HSE predicts that an Ir atom occupying an In lattice site in bixbyite In2O3 (No. 206) (charge +1, spin 1/2, on the In site with 6 O at a mean 2.18 Å, about Ci symmetry, nucleus: In with 6 O at 2.13 to 2.26 Å, 3.35 Å from the atom with the most spin, mean of 2 alike) (remark: the isotropic part lacks core polarization) has a principal ¹¹⁵In hyperfine coupling constant of smallest magnitude of -18.9 MHz, an A(¹¹⁵In) principal value (second largest in magnitude) of -19.6 MHz and a principal ¹¹⁵In hyperfine coupling constant of largest magnitude of -20.1 MHz.